{"compound": "trigonal BaMg2N2", "space_group": "P-3m1", "system": "(01-12) surface plane", "method": "r²SCAN", "γ_surf [J m⁻²]": 0.67}
{"compound": "WMoSi4", "space_group": "P4/mmm", "system": "(102) surface", "method": "r²SCAN", "γ_surf [J m⁻²]": 2.48}
{"compound": "orthorhombic CdGa4As2Se4", "space_group": "C222", "system": "(010) surface plane", "method": "r2SCAN+rVV10", "γ_surf [J m⁻²]": 0.60}
{"compound": "tetragonal CaPr3Zn2", "space_group": "P4/mmm", "system": "(001) surface plane", "method": "r²SCAN", "γ_surf [J m⁻²]": 0.59}
{"compound": "Ni3PdO8", "space_group": "R-3m", "system": "(10-11) surface, no spin", "method": "r²SCAN", "γ_surf [J m⁻²]": 1.81}
{"compound": "orthorhombic Hf3GeN", "space_group": "Cmcm", "system": "(130) surface plane", "method": "r²SCAN", "γ_surf [J m⁻²]": 1.63}
{"compound": "rhombohedral TlBa2NbO6", "space_group": "R-3", "system": "(01-12) surface plane", "method": "r²SCAN", "γ_surf [J m⁻²]": 1.02}
{"compound": "orthorhombic Ti3Ru2OsP3", "space_group": "Amm2", "system": "(122) surface plane", "method": "r2SCAN+rVV10", "γ_surf [J m⁻²]": 2.18}
{"compound": "tetragonal ErLuH2O2", "space_group": "P-4m2", "system": "(100) surface plane", "method": "r²SCAN", "γ_surf [J m⁻²]": 1.08}
{"compound": "rock-salt YTe", "space_group": "Fm-3m", "system": "(100) surface", "method": "LDA", "γ_surf [J m⁻²]": 0.45}
{"compound": "O3-NaScO2", "system": "(10-14) surface plane", "method": "r²SCAN", "γ_surf [J m⁻²]": 0.88}
{"compound": "orthorhombic Mg2SbN3", "space_group": "Imm2", "system": "(100) surface plane", "method": "r²SCAN", "γ_surf [J m⁻²]": 1.50}
{"compound": "monoclinic LiVO3", "space_group": "C2/c", "system": "(100) surface plane", "method": "r²SCAN", "remark": "perhaps lowered by a distortion", "γ_surf [J m⁻²]": 0.41}
{"compound": "tetragonal TaNbNi6", "space_group": "P4/mmm", "system": "(112) surface plane, non-spin-polarized", "method": "r²SCAN", "γ_surf [J m⁻²]": 2.48}
{"compound": "tetragonal Na6CaLaTe2", "space_group": "P4/nmm", "system": "(111) surface plane", "method": "r²SCAN", "γ_surf [J m⁻²]": 0.30}
{"compound": "monoclinic Ca3Mg5Zn10", "space_group": "Cc", "system": "(20-1) surface plane", "method": "r²SCAN", "γ_surf [J m⁻²]": 0.97}